Computed values

crystal  space group  case  functional  remark  result
monoclinic Hf<sub>2</sub>Nb<sub>2</sub>S<sub>7</sub>Te  Cm, no. 8  nitrogen replacing sulfur (site 2 of 7), sublattice concentration 1/14  r2SCAN+D3(BJ)-ATM+SOC  doubtful: it includes the strain energy of another functional's geometry  energy of substitution 0.7 eV
hexagonal Al<sub>3</sub>PdRh<sub>2</sub>Zr<sub>3</sub>  P-62m, no. 189  -  r2SCAN  -  a-axis lattice constant 7.211 Å; lattice constant c 3.459 Å; mass density 7.109 g cm⁻³; mean nearest-neighbor separation 2.663 Å; mean separation ⟨d⟩ between aluminum and its 4 closest neighbors 2.629 Å
HfPt3Se5Te3  P3m1  S substituting for Te (site 2 of 3), 1 in 9  r2SCAN+D3(BJ)  -  electronic DOS in a window of about ±0.4 eV centered on the Fermi energy 0.265 states/eV per atom
trigonal AlIn<sub>5</sub>N<sub>3</sub>P<sub>3</sub>  P3m1, no. 156  neutral fluorine interstitial, 36 atoms per supercell, pure elements as reference  SG4  doubtful: it includes the strain energy of another functional's geometry  formation energy -1.8 eV
(010) monoclinic CuGe<sub>2</sub>Hf<sub>2</sub> surface  C2/m, no. 12  3.8 Å thick layer  PBEsol  -  electronic DOS in a window of about ±0.2 eV centered on the Fermi energy 0.705 states/eV per atom
monoclinic AlO<sub>4</sub>W  C2/m, no. 12  platinum replacing aluminum, sublattice concentration 1/8  TM  doubtful: the moment doesn't fit the electron count, so bands are partly filled on this k-mesh  calculated largest energy gap near the Fermi level 0.485 eV; calculated E<sub>gap</sub> (HOMO-LUMO) 0.000 eV
Rb2AgNbS4  Fddd  (010) surface, 6.8 Å film  HISS+SOC  -  valence band maximum below the vacuum level 5.7 eV
trigonal Fe<sub>7</sub>Ni<sub>2</sub>  P-3m1, no. 164  -  EAM (force field)  -  bulk modulus 200 GPa
cubic AgAuMgY  F-43m, no. 216  -  PBEsol  -  electronic DOS in a window of about ±0.2 eV centered on the Fermi energy 0.626 states/eV per atom; Fermi-surface average of v<sub>F</sub> 5.900 10⁵ m/s; modulus of rigidity (Hill average) 20.85 GPa; E<sub>VRH</sub> 57.82 GPa; elastic constant C<sub>11</sub> 109.4 GPa; elastic constant C<sub>12</sub> 72.88 GPa
trigonal Al<sub>3</sub>GaIn<sub>2</sub>Sb<sub>6</sub>  P3m1, no. 156  neutral vacant indium site (site 2 of 2), 36-atom simulation cell  MVS  doubtful: the moment doesn't fit the electron count, so bands are partly filled on this k-mesh  total magnetic moment per cell 1.308 μ_B; largest local magnetic moment (spin contribution) 0.286 μ_B
trigonal Ag<sub>2</sub>In<sub>3</sub>La<sub>3</sub>Rh  P31m, no. 157  -  r2SCAN  -  a-axis lattice constant 7.628 Å; lattice constant c 4.489 Å
orthorhombic MgSe  Pmmn, no. 59  -  HSE06  -  a-axis lattice constant 4.227 Å; cell length b 12.99 Å; lattice constant c 6.210 Å